First-principles data

| Formula | Method | Remark | Result |
|---|---|---|---|
| (ZnO)0.851(In2O3)0.149 glass | r²SCAN+rVV10 | a learned potential made the glass; this method failed its lab check; its conductivities tend to be low | vibrational thermal conductivity at 600 K in the Allen–Feldman model 0.868 W/(m K) |
| Ge10Sb29Se61 glass | r²SCAN+rVV10 | a learned potential made the glass; this method failed its lab check; its conductivities tend to be low | vibrational thermal conductivity at 100 K in the Allen–Feldman model 0.145 W/(m K); vibrational thermal conductivity at 150 K in the Allen–Feldman model 0.154 W/(m K); vibrational thermal conductivity at 200 K in the Allen–Feldman model 0.158 W/(m K); vibrational thermal conductivity at 250 K in the Allen–Feldman model 0.160 W/(m K); vibrational thermal conductivity at 400 K in the Allen–Feldman model 0.162 W/(m K); vibrational thermal conductivity at 500 K in the Allen–Feldman model 0.163 W/(m K) |
| amorphous Ge10Te90 | r²SCAN+rVV10 | a learned potential made the glass; this method failed its lab check; its conductivities tend to be low | vibrational thermal conductivity at 600 K in the Allen–Feldman model 0.132 W/(m K) |
| 76ZrO2·12HfO2·12TiO2 glass | r²SCAN+rVV10 | a learned potential made the glass; this method failed its lab check; its conductivities tend to be low | vibrational thermal conductivity at 100 K in the Allen–Feldman model 0.467 W/(m K); vibrational thermal conductivity at 150 K in the Allen–Feldman model 0.678 W/(m K); vibrational thermal conductivity at 200 K in the Allen–Feldman model 0.831 W/(m K); vibrational thermal conductivity at 250 K in the Allen–Feldman model 0.939 W/(m K); vibrational thermal conductivity at 400 K in the Allen–Feldman model 1.11 W/(m K); vibrational thermal conductivity at 500 K in the Allen–Feldman model 1.16 W/(m K) |
| amorphous Hf88Te12 oxide | r²SCAN+rVV10 | a learned potential made the glass; this method failed its lab check; its conductivities tend to be low | vibrational thermal conductivity at 100 K in the Allen–Feldman model 0.384 W/(m K); vibrational thermal conductivity at 150 K in the Allen–Feldman model 0.528 W/(m K); vibrational thermal conductivity at 200 K in the Allen–Feldman model 0.639 W/(m K); vibrational thermal conductivity at 250 K in the Allen–Feldman model 0.720 W/(m K); vibrational thermal conductivity at 400 K in the Allen–Feldman model 0.854 W/(m K); vibrational thermal conductivity at 500 K in the Allen–Feldman model 0.895 W/(m K) |
| 56.5HfO2·30.5WO3·13La2O3 glass | r²SCAN+rVV10 | a learned potential made the glass; this method failed its lab check; its conductivities tend to be low | vibrational thermal conductivity at 100 K in the Allen–Feldman model 0.355 W/(m K); vibrational thermal conductivity at 150 K in the Allen–Feldman model 0.469 W/(m K); vibrational thermal conductivity at 200 K in the Allen–Feldman model 0.553 W/(m K); vibrational thermal conductivity at 250 K in the Allen–Feldman model 0.614 W/(m K); vibrational thermal conductivity at 400 K in the Allen–Feldman model 0.715 W/(m K); vibrational thermal conductivity at 500 K in the Allen–Feldman model 0.748 W/(m K) |
| Si0.56Zr0.24Al0.2O1.629N0.181 glass | r²SCAN+rVV10 | a learned potential made the glass; this method failed its lab check; its conductivities tend to be low | vibrational thermal conductivity at 100 K in the Allen–Feldman model 0.414 W/(m K); vibrational thermal conductivity at 150 K in the Allen–Feldman model 0.583 W/(m K); vibrational thermal conductivity at 200 K in the Allen–Feldman model 0.702 W/(m K); vibrational thermal conductivity at 250 K in the Allen–Feldman model 0.789 W/(m K); vibrational thermal conductivity at 400 K in the Allen–Feldman model 0.943 W/(m K); vibrational thermal conductivity at 500 K in the Allen–Feldman model 0.997 W/(m K) |
| 48.8Al2O3·37.4SiO2·13.8Ta2O5 glass | r²SCAN+rVV10 | a learned potential made the glass; this method failed its lab check; its conductivities tend to be low | vibrational thermal conductivity at 100 K in the Allen–Feldman model 0.400 W/(m K); vibrational thermal conductivity at 150 K in the Allen–Feldman model 0.595 W/(m K); vibrational thermal conductivity at 200 K in the Allen–Feldman model 0.740 W/(m K); vibrational thermal conductivity at 250 K in the Allen–Feldman model 0.848 W/(m K); vibrational thermal conductivity at 400 K in the Allen–Feldman model 1.03 W/(m K); vibrational thermal conductivity at 500 K in the Allen–Feldman model 1.10 W/(m K) |
| 68.4SiO2·31.6Al2O3 glass | r²SCAN+rVV10 | a learned potential made the glass; this method failed its lab check; its conductivities tend to be low | vibrational thermal conductivity at 600 K in the Allen–Feldman model 1.22 W/(m K) |
| amorphous Ta72Si28 oxide | r²SCAN+rVV10 | a learned potential made the glass; this method failed its lab check; its conductivities tend to be low | vibrational thermal conductivity at 600 K in the Allen–Feldman model 0.726 W/(m K) |
| amorphous C46N30Si16B8 at 2.898 g/cm³ | r²SCAN+rVV10 | a learned potential made the glass; the alloy has partly unmixed; this method failed its lab check; its conductivities tend to be low | vibrational thermal conductivity at 600 K in the Allen–Feldman model 2.15 W/(m K) |
| Si76H24 glass (at.%, ρ = 2.329 g/cm³) | r²SCAN+rVV10 | a learned potential made the glass; this method failed its lab check; its conductivities tend to be low | vibrational thermal conductivity at 600 K in the Allen–Feldman model 0.681 W/(m K) |